DFT results

crystal; symmetry; functional; result
GaGeIr2Mn2Ti2; P-4m2; r2SCAN; resistivity–mean free path product along the worst axis 23.8 ×10⁻¹⁶ Ω m²
Te; R-3m; r²SCAN+rVV10; resistivity–mean free path product along the worst axis 7.24 ×10⁻¹⁶ Ω m²
Ag2BaGaSn; P4/nmm; r2SCAN; resistivity–mean free path product along the worst axis 98.3 ×10⁻¹⁶ Ω m²
Ta3CP; Cmcm; r2SCAN; resistivity–mean free path product along the worst axis 16.6 ×10⁻¹⁶ Ω m²
Bi2CoLa5; Pbam; r²SCAN+rVV10; resistivity–mean free path product along the worst axis 79.4 ×10⁻¹⁶ Ω m²
Au2LaZn3; P6/mmm; r2SCAN; resistivity–mean free path product along the worst axis 12.9 ×10⁻¹⁶ Ω m²
MnSnSb; Fmmm; r2SCAN; resistivity–mean free path product along the worst axis 17.6 ×10⁻¹⁶ Ω m²
BiIn4Sn2; R-3m; r2SCAN; resistivity–mean free path product along the worst axis 12.8 ×10⁻¹⁶ Ω m²
La2YGa; Cmcm; r2SCAN; "resistivity–mean free path product along the worst axis 41.4 ×10⁻¹⁶ Ω m²; spin polarization of the current 23 %"
Al4PtRuY2; Amm2; r2SCAN; resistivity–mean free path product along the worst axis 23.2 ×10⁻¹⁶ Ω m²
La2PdSi; Amm2; r2SCAN; resistivity–mean free path product along the worst axis 74.0 ×10⁻¹⁶ Ω m²
HfMn9Ta2; R-3m; r2SCAN; resistivity–mean free path product along the worst axis 47.2 ×10⁻¹⁶ Ω m²